## Cu$_{2}$MnS$_{4}$Zn (I$\bar{4}$2m)
r²SCAN results
g(E$_{F}$): 0.34 per eV per atom